a mean-field microkinetic model on RPBE//rev-vdW-DF2 (worse than guessing on published processes) run on three-step thermal ALD of Al3Sc with ScBr3, AlI3 and H2 pulses, in that order, on Al3Sc(111) with mixed Al–Sc termination, doses: 10 Pa for 2 s then 100 Pa for 10 s then 100 Pa for 10 s, with 5 s purges (remark: this model missed its lab check; no growth of Al3Sc; that may be false, as this functional puts deposition too far uphill) finished: net Al gain per ALD cycle at a substrate temperature of 100 °C = -0.12 atoms/nm², net Sc gain per ALD cycle at a substrate temperature of 100 °C = -0.038 atoms/nm², net Al gain per ALD cycle at a substrate temperature of 200 °C = -0.16 atoms/nm², net Sc gain per ALD cycle at a substrate temperature of 200 °C = -0.053 atoms/nm²
a mean-field microkinetic model on r²SCAN+rVV10//rev-vdW-DF2 (worse than guessing on published processes) run on thermal ALD of RuAl on Al-terminated RuAl(100) from Ru(EtCp)2, then AlCl3, then H2, doses: 10 Pa for 2 s then 100 Pa for 10 s then 100 Pa for 10 s, with 5 s purges (remark: this model missed its lab check; depends on steps whose barriers are unknown; the model has no sink for the precursor's carbon, so any that stays limits growth; no growth of RuAl, with solid C favoured; that may be false, as this functional puts deposition too far uphill; not yet steady) finished: net Al gain per ALD cycle at a substrate temperature of 400 °C = 0.021 atoms/nm², net Ru gain per ALD cycle at a substrate temperature of 400 °C = 0.00 atoms/nm²
a mean-field microkinetic model on rev-vdW-DF2 (worse than guessing on published processes) run on three-step thermal ALD of CoAl with Co(CO)3(NO), AlI3 and H2 pulses, in that order, on CoAl(110) with mixed Al–Co termination, doses: 10 Pa for 2 s then 100 Pa for 10 s then 100 Pa for 10 s, with 5 s purges (remark: this model missed its lab check; growth from the precursor alone may be false; the model has no sink for the precursor's carbon, so any that stays limits growth; saturation is unsure, as dense layers rebuild the surface; no growth of CoAl, with solid AlN favoured; that may be false, as this functional puts deposition too far uphill) finished: net Al gain per ALD cycle at a substrate temperature of 100 °C = 0.00 atoms/nm², net Co gain per ALD cycle at a substrate temperature of 100 °C = 0.00 atoms/nm²
a mean-field microkinetic model on optB88-vdW//rev-vdW-DF2 (worse than guessing on published processes) run on thermal ALD of TiAl on Al-terminated γ-TiAl(110) from Ti(CH3)Cl3, then Al(N(CH3)2)3, then H2, doses: 10 Pa for 2 s then 100 Pa for 10 s then 100 Pa for 10 s, with 5 s purges (remark: this model missed its lab check; growth from the precursor alone may be false; the model has no sink for the precursor's carbon, so any that stays limits growth; saturation is unsure, as dense layers rebuild the surface; no growth of TiAl, with solid TiC favoured; that may be false, as this functional puts deposition too far uphill; the precursor alone deposits more if its residues can form a compound) finished: net Al gain per ALD cycle at a substrate temperature of 300 °C = 0.00 atoms/nm², net Ti gain per ALD cycle at a substrate temperature of 300 °C = 0.00 atoms/nm²